{"formula": "trigonal TaTi₂C₂Si", "sg": "P-3m1, No. 164", "case": "neutral Nᵢ, periodic cell with 48 atoms", "xc": "PBEsol", "density of states within about 0.4 eV of the Fermi level [states/eV per atom]": 0.275}
{"formula": "rhombohedral Ba₃InO", "sg": "R-3m, No. 166", "case": "Pb_In, 1 out of 7", "xc": "r2SCAN+SOC", "density of states within about 0.4 eV of the Fermi level [states/eV per atom]": 0.689}
{"formula": "Sc3Cu2Zn3", "sg": "P-62m", "case": "neutral Zn vacancy, 24-atom cell", "xc": "PBEsol", "density of states within about 0.4 eV of the Fermi level [states/eV per atom]": 0.795}
{"formula": "trigonal Hf₃Zr₂S₈Te₂", "sg": "P-3m1, No. 164", "case": "neutral Zr_Hf (site 2 of 2), periodic cell with 45 atoms", "xc": "r2SCAN+D3(BJ)", "density of states within about 0.4 eV of the Fermi level [states/eV per atom]": 0.229}
{"formula": "monoclinic ordered Zr₀.₅Ti₀.₅Se₂", "sg": "P2/m, No. 10", "xc": "LAK", "density of states within about 0.4 eV of the Fermi level [states/eV per atom]": 0.125}
{"formula": "monoclinic ScHf₂Co₄Si₄", "sg": "C2/m, No. 12", "case": "Nb_Hf, 1 out of 6", "xc": "r2SCAN", "density of states within about 0.4 eV of the Fermi level [states/eV per atom]": 0.586}
{"formula": "Hf2TiTaN", "sg": "P4/mmm", "case": "Nb substituting for Hf, 1 in 12", "xc": "r2SCAN+SOC", "density of states within about 0.4 eV of the Fermi level [states/eV per atom]": 0.653}
{"formula": "trigonal Ti₃AlCN", "sg": "P-3m1, No. 164", "case": "neutral Ti_Al, periodic cell with 48 atoms", "xc": "optPBE-vdW", "density of states within about 0.4 eV of the Fermi level [states/eV per atom]": 0.485}
{"formula": "hexagonal TiNb₂N₃", "sg": "P-6m2, No. 187", "xc": "r2SCAN", "density of states within about 0.4 eV of the Fermi level [states/eV per atom]": 0.418}
{"formula": "tetragonal GdNi₂O₄", "sg": "I4₁/a, No. 88", "case": "neutral Ni_Gd, periodic cell with 28 atoms", "xc": "PBEsol", "density of states within about 0.4 eV of the Fermi level [states/eV per atom]": 0.684, "spin polarisation near the Fermi level [%]": -29.78, "net spin moment of the cell [μB]": 26.16, "largest spin moment on one atom [μB]": 6.880}
{"formula": "Nb2Zn3Ga", "sg": "R-3m", "case": "neutral Ga-on-Nb antisite, 24-atom cell", "xc": "r2SCAN+SOC", "density of states within about 0.4 eV of the Fermi level [states/eV per atom]": 0.418}
{"formula": "trigonal Hf₄SnSe₈Te₂", "sg": "P3m1, No. 156", "xc": "rVV10", "density of states within about 0.4 eV of the Fermi level [states/eV per atom]": 0.170}
{"formula": "rhombohedral In₆Sn", "sg": "R-3, No. 148", "xc": "r2SCAN", "remark": "doubtful", "density of states within about 0.4 eV of the Fermi level [states/eV per atom]": 0.496}
{"formula": "trigonal MgCuAs", "sg": "P3m1, No. 156", "xc": "HSE12s", "remark": "doubtful: the average over energy may be far from the value at the Fermi level itself, and can even change the other way", "density of states within about 0.4 eV of the Fermi level [states/eV per atom]": 0.089}
{"formula": "monoclinic Co₂Cu₂Ni", "sg": "C2/m, No. 12", "xc": "optB88-vdW+SOC", "density of states within about 0.4 eV of the Fermi level [states/eV per atom]": 1.024, "largest spin moment on one atom [μB]": 1.603, "largest orbital moment on one atom, in size [μB]": 0.092}
{"formula": "monoclinic Zr₂TiGa₂", "sg": "C2/m, No. 12", "case": "Sc_Ti, 1 out of 7", "xc": "HSE12", "density of states within about 0.4 eV of the Fermi level [states/eV per atom]": 0.509}
{"formula": "tetragonal Ca₃Ni₄Si₄N₃", "sg": "I4/mmm, No. 139", "case": "Al_Si (site 1 of 2), 12.5% Al doping", "xc": "HSE06", "density of states within about 0.4 eV of the Fermi level [states/eV per atom]": 0.180}
{"formula": "trigonal Al₃N₂As", "sg": "P3m1, No. 156", "case": "neutral Alᵢ, periodic cell with 48 atoms", "xc": "PBEsol", "density of states within about 0.4 eV of the Fermi level [states/eV per atom]": 0.139}
{"formula": "A15 Nb₃Au", "case": "Pb_Nb, 1 out of 24", "xc": "OFR2", "density of states within about 0.4 eV of the Fermi level [states/eV per atom]": 1.075}
{"formula": "HfSnSe4", "sg": "P-1", "xc": "r2SCAN", "density of states within about 0.4 eV of the Fermi level [states/eV per atom]": 0.235}
{"formula": "orthorhombic PdCuSn₄", "sg": "Fmmm, No. 69", "case": "Cd_Cu, 1 out of 4", "xc": "optPBE-vdW", "density of states within about 0.4 eV of the Fermi level [states/eV per atom]": 0.413}
{"formula": "MoVPtWSe8", "sg": "P2", "xc": "MS2", "density of states within about 0.4 eV of the Fermi level [states/eV per atom]": 0.433}
{"formula": "cubic Hf₃ZrN", "sg": "Pm-3m, No. 221", "case": "C_N, 1 out of 8", "xc": "optB88-vdW", "density of states within about 0.4 eV of the Fermi level [states/eV per atom]": 0.862}
{"formula": "monoclinic ScNiAl₄", "sg": "P2₁/m, No. 11", "xc": "PBEsol", "remark": "doubtful: it relaxed to a cell whose proportions differ from the given one's by over 8%", "density of states within about 0.4 eV of the Fermi level [states/eV per atom]": 0.330, "shear modulus (Hill average) [GPa]": 60.39, "Young's modulus (Hill average) [GPa]": 151.8, "Poisson's ratio (Hill average)": 0.257, "longitudinal speed of sound in a polycrystal [km/s]": 7.085, "transverse speed of sound in a polycrystal [km/s]": 4.051}